DFT results

[r2SCAN meta-GGA] ferruccite (NaBF4) (Cmcm): bulk modulus = 29 GPa
[DFT (PBE)] L21 YAg2In: bulk modulus = 76 GPa